Within HSE12s+SOC, a freestanding sheet of ordered In0.875Ga0.125Se (space group Cm, No. 8) (1 ML) is found to have an electron effective mass m* of 0.19 m_0.
Within LDA, a Se-for-Te substitution (next to 1 Ag, 1 In and 2 Mn) in InMnAgTe3 (space group P1, No. 1) (substituted fraction x = 1/18) is found to have a total spin moment m_s of the cell of 0.000 Bohr magnetons and a largest local magnetic moment (spin contribution) of 4.588 Bohr magnetons.